DFT results

compound  symmetry  functional  result
SrCu$_4$P$_3$  P4/mmm  DFT (r2SCAN)  mean Bader charge (Sr) 1.37 e; mean Bader charge (Cu) 0.26 e; mean Bader charge (P) -0.81 e
CaPb2SnSe4  P2/m  hybrid DFT (HSE06)  computed band gap 0.42 eV